Na8Sb2Po (space group Immm, orthorhombic) by r2SCAN+rVV10 → energy separation ΔE to the next valence band 0.13 eV
AcRhH6 (space group R-3m, rhombohedral) by r²SCAN → energy separation ΔE to the next valence band 0.00 eV